Calculated properties

Q: What does r2SCAN give for the C11b MoSi2(110) / 4 atomic planes of bcc W(110) / C11b MoSi2(110) junction (bottom/middle/top, surface cell ratio 4:10:4, ε_max = 0.7%, in-plane rotation of close-packed rows between adjacent crystals 4° (lower interface), 4° (upper interface)) (remark: this method missed its lab check; an idealized interface)?
A: The work of adhesion (between the W and the upper MoSi2) is 4.50 J/m².